an isolated pair of neutral Pd and Hg atoms, lowest electronic state found, relative to the separate atoms; scalar-relativistic Hartree-Fock (remark: not checked against measurements); interaction energy (0.9 Å apart): 470.3 eV; interaction energy (1 Å apart): 299.5 eV; interaction energy (1.1 Å apart): 194.4 eV; interaction energy (1.2 Å apart): 128.1 eV; interaction energy (1.3 Å apart): 85.55 eV; interaction energy (1.4 Å apart): 57.54 eV
near-interface As dangling bond back-bonded to one Al, one Ga and one In in Al₂O₃/As-terminated In₀.₅Ga₀.₅As(001), 1.0 Å into the In0.5Ga0.5As from interface 2, the lower As-terminated (001) face of In0.5Ga0.5As against Al2O3, total charge 0, reaction: As• + H2 → As-H + H; HISS (remark: one path at one site in one model; the dangling bond's spin starts on another atom; the released atom ends up bonded, not free; not checked against measurements); forward barrier: 0.97 eV; reverse barrier: 0.25 eV; reaction energy (final less initial state): 0.72 eV